Calculated properties

Calculations on a surface Ir atom (bonded to 9 Ir, and to C and Ni of the adsorbate; 0.2 Å above the adsorbate-free surface's top heavy atom; one of 2 alike) beside the adsorbed product of the step Ni(CO)4 → Ni(CO)3* + CO* on bare Ir(111) (coverage 0.98 per nm²) with r2SCAN+rVV10 (remark: the product may have lower forms) yield a length of the shortest iridium–iridium bond of 2.69 Å, a max. Ir-Ir bond distance of 2.84 Å, a substrate–adsorbate bond distance d(Ir–C) of 1.92 Å and a substrate–adsorbate bond distance d(Ir–Ni) of 2.56 Å.

With r2SCAN ΔSCF on r2SCAN+rVV10 geometries, we obtain for an O atom (in C4H10O2Sb; bonded to C and Sb; accepting an H bond from O; one of 2 alike) of the adsorbed product of the step O-H* + Sb(OEt)3 → O-Sb(OEt)2* + EtOH on (0001)-oriented α-Al2O3 with its surface hydroxylated to 15.3 bridging OH per nm² (adsorbed at an areal density of 0.73/nm²) (remark: its lab check passed, but had no case like this; the product may have lower forms; less sure, as electrons probably drifted into a level that the hole pulls down) a binding energy E_b of the oxygen 1s level with respect to the vacuum level of the surface without adsorbates (calibrated to one measured line) of 535.39 eV, a XPS chemical shift of O 1s from the substrate component of 1.15 eV and an O 1s final-state shift vs. the substrate line of -0.07 eV.

Calculations on a surface Zn atom (bonded to 4 O, and to 2 O of the adsorbate; 1.2 Å below the adsorbate-free surface's top heavy atom) beside reacted acetylacetone (enol) (split into C5H7O2 (on Zn) and H (on O)) on hydroxylated ZnO(10-10) surface of wurtzite with 3.0 terminal OH, 3.0 bridging OH and 3.0 H2O molecules per nm² (adsorbed at an areal density of 0.75/nm²) with PBEsol ΔSCF on r2SCAN+rVV10 geometries (remark: its calibration, in a metal, may not carry over; other products may be lower) yield a binding energy E_b of the zinc 2p3/2 level with respect to the vacuum level of the surface without adsorbates (calibrated to one measured line) of 1025.59 eV.

With HSE06 on r2SCAN geometries, we obtain for an O atom (bonded to 1 In and 3 Zn; 3.98 Å from the defect) at an O vacancy holding two H (charge +2; as one H on metal and a hydroxyl; the missing O was bonded to 2 Ga and 1 Zn; nearest metals Ga at 1.8 Å, Ga at 1.9 Å, Zn at 2.6 Å, Zn at 3.2 Å and Ga at 3.4 Å) in a-In–Ga–Zn–O with cation ratio In:Ga:Zn = 1:3:6 (remark: such values missed their lab check; a learned potential made the glass) a ¹⁷O C_Q of 2.31 MHz.

With r2SCAN+rVV10, we obtain for a C atom (in C5H7CuO2; bonded to H and 2 C, and to 2 W of the surface) of the adsorbed product of the step Cu(acac)2 → Cu(acac)* + acac* on bare W(110) (coverage 0.88 per nm²) (remark: the product may have lower forms) a bond distance R(C–H) of 1.14 Å, a length of the shortest carbon–carbon bond of 1.48 Å, a max. C-C bond distance of 1.56 Å, a shortest C–W_surf bond distance of 2.35 Å, a length of the longest bond from carbon to surface tungsten of 2.48 Å and a perpendicular height above the outermost heavy atom of the adsorbate-free substrate of 1.9 Å.

Calculations on the band of the umbrella of CH3 bonded to Si (3 modes per cell) at the reacting site after the step SiMe3(NMe2) → SiMe3* + NMe2* on bare GaN(10-10) (1.0 nm² cell) with r2SCAN+rVV10 (remark: the product may have lower forms) yield an intensity-weighted average harmonic wavenumber of 1255 cm^-1 and a harmonic band position after H → D exchange of 990 cm^-1.

Calculations on a layer of atomic N on the stepped Ru(10-15) surface (4.9 N atoms/nm²) with BEEF-vdW on rescaled rev-vdW-DF2 geometries (remark: the same calculation in rev-vdW-DF2 missed its lab check on pure metals) yield a mean E_ads per N from NH3(g) with release of 3/2 H2(g), negative for exothermic adsorption of 0.08 eV.

With DFT (r2SCAN), we obtain for a nitrogen vacancy next to titanium replacing silicon in beta-silicon nitride (space group P63/m, no. 176) (ground-state configuration in each charge state) (remark: not checked against measurements) an E(0/-) - E_VBM of 2.28 eV, a pressure coefficient of the (0/-1) charge transition level with respect to the valence band edge of 12 meV/GPa and a rate of change with pressure of E_C − E_T for the (0/-1) level of 3 meV/GPa.

Calculations on (Li, F)-codoped rock-salt MgO (1 Li replacing Mg, 1 F replacing O, 16 formula units) (energetically most favorable arrangement found, stress-free cell (I4mm)) with DFT-PBEsol (remark: not checked against measurements) yield a softest optical mode frequency at Γ (32 atoms per cell, LO-TO splitting not included) of 237 cm^-1 and a highest Γ-point optical phonon frequency (32-atom cell, without LO-TO splitting) of 595 cm^-1.

Calculations on the reaction H2* → 2 H* on Ni-terminated δ-Ni2Si(100) (axes b < a < c) precovered with 5.7 Cl per nm² (1.05 nm² cell) with harmonic transition-state theory on RPBE//rev-vdW-DF2 (remark: the barrier may be too high, as the path starts above the reactants' lowest state) yield a log10 of the forward rate constant in s⁻¹ at 200 °C of 8.7, a log10 of the forward rate constant in s⁻¹ at 300 °C of 9.4, a log10 of the forward rate constant in s⁻¹ at 400 °C of 9.9, a log10 of the reverse rate coefficient in s⁻¹ per surface site at 300 °C, for unit coverages of the reacting species of 9.2 and a log₁₀ of the reaction probability per gas-surface collision at 300 °C, without blocking by the layer of -3.2.

Calculations on Si-N bond cleavage in Si(NH2)2(OH)-NH2 (silicon nitride cluster model) by HO2⁻ in water, O-O bond of HO2⁻ retained (3 additional explicit water molecules, 1 M etchant, associative mechanism) with B3LYP-D4/C-PCM (remark: this method missed its lab check; ωB97M-V's Si-N barriers are far below those from measured etch rates) yield a Gibbs free energy rise ΔG (25 °C, between the two barrier-defining points of ωB97M-V) of 41.8 kJ mol⁻¹.

Calculations on one Fe adatom at the A step of Cu(111), the step with a square microfacet with RPBE yield an energy at the lower step edge relative to the terrace of -0.582 eV.